Within DSH, a neutral Si vacancy (next to 3 Ge and 1 Si) in Ge3Si5 (I-42m) (64-atom cell) is found to have a highest spin moment of any atom of 0.182 μB.